Formula & Space group & experiment & Theory & Remark & Result \\
\hline
CoRhBi & P63/mmc & - & r2SCAN+rVV10 & - & magnetization M 0.00 Bohr magnetons per atom \\
Ti$_6$MnSn$_2$ & P-62m & - & r²SCAN & - & largest local moment 1.19 μ_B; saturation magnetization 0.00 T; magnitude of the spin polarisation P at the Fermi energy 0.00 %; energy by which FM order is favored over the best competing order -18 meV per magnetic atom \\
TcAs4 & Cc & - & r²SCAN & - & shear modulus 80 GPa; Young's modulus of elasticity 195 GPa \\
GeTeS & P-3m1 & GeTeS (β): density = 4.7 g/cm³ (phase obtained by shock compression) & r2SCAN+rVV10 & - & volumetric mass density 5.45 g/cm^3; energy above the convex hull of competing phases 211 meV/atom; energy of cohesion 3.23 eV per atom; DOS at the Fermi level 0.65 per eV per atom \\
Ta3Fe3Co3ZnAl2 & Imm2 & - & r²SCAN & - & bulk modulus K 184 GPa \\
Li2CaF4 & I422 & - & r2SCAN+rVV10 & - & bulk modulus K 72 GPa \\
Cu3NiO6 & P-3m1 & - & r2SCAN+U & the magnetic order is undecided & largest local moment 1.33 μ_B; saturation magnetization 0.11 T; magnitude of the spin polarisation P at the Fermi energy 98 %; energy by which FM order is favored over the best competing order 0.0 meV per magnetic atom \\
Li$_2$HgSnSe$_4$(120) & Pmn2$_1$ & - & r2SCAN+rVV10 & - & surface energy 0.32 J/m2 \\